## perovskite CaSnO$_3$(100) on top of CuInS$_2$(110)
r2SCAN+rVV10 results
work of separation W$_{sep}$: 1.22 J m⁻²
shortest distance across the interface: 2.14 Å
interface dipole: -0.146 eV

## TaBO$_4$(100)/Zn$_2$SnO$_4$(101) [spinel (111)] interface
r2SCAN+rVV10 with HSE06 band edges results
VBM of TaBO$_4$ relative to Zn$_2$SnO$_4$: -1.70 eV
CBM of TaBO$_4$ relative to Zn$_2$SnO$_4$: 0.775 eV

## Hf(0001) on top of AlN(0001)A, fit 3
r2SCAN+rVV10 results
remark: this method failed a lab check: work of separation
work of separation W$_{sep}$: 4.66 J m⁻²

## Al0.125Ga0.875N/In0.25Ga0.75N on GaN(0001)
HSE06 with spin–orbit coupling results
CBM of In$_{0.25}$Ga$_{0.75}$N relative to Al$_{0.125}$Ga$_{0.875}$N: -0.802 eV
calculated E$_g$(Al$_{0.125}$Ga$_{0.875}$N): 3.47 eV
calculated E$_g$(In$_{0.25}$Ga$_{0.75}$N): 2.30 eV

## In$_{0.375}$Ga$_{0.625}$As$_{0.875}$Sb$_{0.125}$/Al$_{0.6875}$Ga$_{0.3125}$As$_{0.5}$Sb$_{0.5}$ heterostructure grown on InP(001)
HSE06 with spin–orbit coupling results
CBM of Al$_{0.6875}$Ga$_{0.3125}$As$_{0.5}$Sb$_{0.5}$ relative to In$_{0.375}$Ga$_{0.625}$As$_{0.875}$Sb$_{0.125}$: 0.975 eV
VBM of In$_{0.375}$Ga$_{0.625}$As$_{0.875}$Sb$_{0.125}$ relative to Al$_{0.6875}$Ga$_{0.3125}$As$_{0.5}$Sb$_{0.5}$: 0.0851 eV
calculated E$_g$(In$_{0.375}$Ga$_{0.625}$As$_{0.875}$Sb$_{0.125}$): 0.502 eV
calculated E$_g$(Al$_{0.6875}$Ga$_{0.3125}$As$_{0.5}$Sb$_{0.5}$): 1.56 eV

## In(001) on top of BaSe(100)
r2SCAN+rVV10 results
remark: this method failed a lab check: work of separation
work of separation W$_{sep}$: 0.543 J m⁻²

## Ti2AlN on GaP(001)
r2SCAN with HSE06 band edges results
remark: this method failed a lab check: a barrier's change between two contacts on one III–V crystal; this method failed a lab check: a barrier's change between two nitrides or other such compounds on Si or Ge
n-type SBH: 0.956 eV
p-type SBH: 1.28 eV

## Fm-3m Co2FeAl(100) on Pm-3m SrTiO3(100), fit 2
r2SCAN+rVV10 results
remark: this method failed a lab check: work of separation
work of separation W$_{sep}$: 2.87 J m⁻²

## B4C (Cm)
r2SCAN meta-GGA results
r2SCAN electronic dielectric constant: 6.78

## TmOI(001)/Ba$_2$ZrO$_4$(001) interface
r2SCAN+rVV10 with HSE06 band edges results
remark: 4f levels left out
VBM of TmOI relative to Ba$_2$ZrO$_4$: -1.51 eV
CBM of TmOI relative to Ba$_2$ZrO$_4$: -2.11 eV

## Fm-3m Au(100) on Fm-3m CdO(100)
r2SCAN+rVV10 results
shortest distance across the interface: 2.42 Å
interface dipole: 0.823 eV

## SnS(100)/BeO(10-10) interface
r2SCAN+rVV10 with HSE06 band edges results
VBM of SnS relative to BeO: 4.08 eV
CBM of SnS relative to BeO: -4.29 eV

## monoclinic Ti$_{14}$Sn$_2$O$_3$ (C2/m), partner: Al(111), face: (0 0 1)
r2SCAN+rVV10 results
work of adhesion to Al(111) (r2SCAN+rVV10): 2.69 J m⁻²

## F-43m ZnSe(110) on R-3m CuCrO2(01-12)
r2SCAN+rVV10 with HSE06 band edges results
VBM of ZnSe relative to CuCrO$_2$: 0.0319 eV
CBM of ZnSe relative to CuCrO$_2$: -0.887 eV

## trigonal BaZnO$_2$ (barium zincate) (P3$_1$21)
r2SCAN meta-GGA results
net spin moment: 0.00 μB per atom

## RbF(100) on top of Sr$_2$TiO$_4$(001), fit 2
r2SCAN+rVV10 results
work of separation W$_{sep}$: 0.313 J m⁻²
shortest distance across the interface: 2.64 Å
interface dipole: -0.917 eV

## C2/c CaGa4O7(110) on R-3m RbLaO2(10-14)
r2SCAN+rVV10 results
work of separation W$_{sep}$: 1.53 J m⁻²
shortest distance across the interface: 1.82 Å
interface dipole: 2.02 eV

## cubic ZnS(111)A/ZrSe$_2$(0001) interface
r2SCAN+rVV10 with HSE06 band edges results
VBM of ZnS relative to ZrSe$_2$: 0.139 eV
CBM of ZnS relative to ZrSe$_2$: 2.70 eV

## InAs(111)A on top of Sb$_2$Te$_3$(0001)
r2SCAN+rVV10 results
work of separation W$_{sep}$: 0.403 J m⁻²
shortest distance across the interface: 3.18 Å
interface dipole: 0.111 eV

## P63/mmc Ru(10-11) on 4H SiC(11-20)
r2SCAN+rVV10 with HSE06 band edges results
remark: this method failed a lab check: a barrier's change between two metals on one substrate
n-type SBH: 1.39 eV
p-type SBH: 1.75 eV

## Al$_{0.6875}$Ga$_{0.3125}$N/AlN heterostructure grown on GaN(0001)
HSE06 with spin–orbit coupling results
remark: this method failed a lab check: barrier for holes
VBM of Al$_{0.6875}$Ga$_{0.3125}$N relative to AlN: 0.0811 eV

## RuAl(110) on ZrO2(110) (polar orthorhombic hafnia structure)
r2SCAN+rVV10 results
remark: this method failed a lab check: a work of adhesion's change between two substrates
work of separation W$_{sep}$: 1.76 J m⁻²
work of adhesion W$_{ad}$ (at most 2γ_metal): 1.76 J m⁻²
equilibrium wetting angle θ$_{eq}$: 110 degrees

## BiAlO$_3$(11-20) covered by RuO$_2$(100)
r2SCAN+rVV10 with HSE06 band edges results
remark: this method failed a lab check: a barrier's change between two metals on one substrate
n-type SBH: 1.53 eV
p-type SBH: 2.15 eV

## Im-3m Fe(100) on Fd-3m MgAl2O4(100), fit 2
r2SCAN+rVV10 with HSE06 band edges results
remark: this method failed a lab check: a barrier's change between two metals on one substrate
n-type SBH: 3.05 eV
p-type SBH: 4.22 eV